At the PBEsol level, Si: the Si(001) surface with 1 B, 2 Cl and 3 Si added, structure fb9d25 shows an energy change from the start of -2.82 eV.